Within LDA, orthorhombic SrSnO3 [Pnma] (+5.4% shear strain between [001] and [010]) is found to have a directional harmonic mean hole mass ⟨1/mh*⟩⁻¹ of 1.868 m0.

Within HSE06+D3(BJ), C2H7N3Se2 [#2] (remark: doubtful) is found to have a directional harmonic mean hole mass ⟨1/mh*⟩⁻¹ of 2.685 m0.

C4H4N6O5 [#14] was studied in MS-B86bl, where its directional harmonic mean hole mass ⟨1/mh*⟩⁻¹ equals 4.347 m0.

Sn3SiO8 [#121] was studied in PBEsol (remark: doubtful), where its directional harmonic mean hole mass ⟨1/mh*⟩⁻¹ equals 6.648 m0.

Within rev-vdW-DF2, F [#69] (P = 6 GPa) (remark: doubtful) is found to have a directional harmonic mean hole mass ⟨1/mh*⟩⁻¹ of 1.872 m0.

Hf2LaNaO6 [#123] was studied in r2SCAN (remark: doubtful), where its directional harmonic mean hole mass ⟨1/mh*⟩⁻¹ equals 1.385 m0.

Within PBEsol, kyanite (Al2SiO5) [#2] (-3.6% biaxial strain parallel to (100), zero out-of-plane strain) is found to have a directional harmonic mean hole mass ⟨1/mh*⟩⁻¹ of 1.957 m0, a strain energy Es of 37.80 meV/atom and a ⟨σ∥⟩ (tension positive) of -18.95 GPa.

Within LMBJ, BiSr2CsO5 [#71] (remark: doubtful) is found to have a directional harmonic mean hole mass ⟨1/mh*⟩⁻¹ of 4.015 m0.

CS2 [P42/mnm] (at 2 GPa) was studied in LDA (remark: doubtful), where its directional harmonic mean hole mass ⟨1/mh*⟩⁻¹ equals 0.652 m0.

Within r2SCAN, TiCdO3 [#62] (-0.8% uniaxial strain parallel to [001]) is found to have a directional harmonic mean hole mass ⟨1/mh*⟩⁻¹ of 4.728 m0, a median of the energy distribution of optical transitions of 5.548 eV, a strain energy Es of 0.607 meV/atom and a uniaxial stress (tension positive) of -2.022 GPa.

N [#194] ((0001) in-plane biaxial strain of +1%) was studied in TASK (remark: doubtful), where its directional harmonic mean hole mass ⟨1/mh*⟩⁻¹ equals 3.431 m0.

Within PBEsol, CdPb5Se3Te3 [#156] is found to have a directional harmonic mean hole mass ⟨1/mh*⟩⁻¹ of 0.180 m0.

Within r2SCAN, ZnLiKTe2 [#119] (remark: doubtful) is found to have a directional harmonic mean hole mass ⟨1/mh*⟩⁻¹ of 0.695 m0.

COTe [#160] (P = 2 GPa) was studied in HLE17, where its directional harmonic mean hole mass ⟨1/mh*⟩⁻¹ equals 1.462 m0.

Ca2Ge3O8 [#12] was studied in WC (remark: doubtful), where its directional harmonic mean hole mass ⟨1/mh*⟩⁻¹ equals 2.411 m0.

tetragonal WNiSr2O6 (+2% uniaxial strain parallel to [001]) was studied in PBEsol (remark: doubtful), where its directional harmonic mean hole mass ⟨1/mh*⟩⁻¹ equals 0.777 m0.